CaAu2Si (Cmcm) | r2SCAN meta-GGA | modulus of rigidity 25 GPa | tensile modulus 68 GPa
FeGe3S8F48 (C2/m) | r2SCAN+rVV10 | modulus of rigidity 6 GPa | tensile modulus 17 GPa
monoclinic Nb6C5 | r2SCAN+rVV10 | modulus of rigidity 172 GPa | tensile modulus 421 GPa
VTi2Si2 (P4/mbm) | r2SCAN meta-GGA | modulus of rigidity 117 GPa | tensile modulus 281 GPa
IrFe4 (I4/m) | r2SCAN meta-GGA | modulus of rigidity 88 GPa | tensile modulus 230 GPa
Cr2BiGdO8 (I-4m2) | r2SCAN+rVV10 | modulus of rigidity 39 GPa | tensile modulus 107 GPa
Rh3YC (Pm-3m) | r2SCAN meta-GGA | modulus of rigidity 82 GPa | tensile modulus 218 GPa
Mn7MgBa16I48 (P-1) | r2SCAN+U+rVV10 | modulus of rigidity 9 GPa | tensile modulus 24 GPa
Ni2Li2N (P4/mmm) | r2SCAN meta-GGA | modulus of rigidity 58 GPa | tensile modulus 148 GPa
Zn2HgMgS4 (I-42m) | r2SCAN meta-GGA | modulus of rigidity 25 GPa | tensile modulus 66 GPa
Fe5Nd3O12 garnet | r2SCAN+U | modulus of rigidity 74 GPa | tensile modulus 192 GPa
ZnCuPt2 (P4/mmm) | r2SCAN meta-GGA | modulus of rigidity 66 GPa | tensile modulus 178 GPa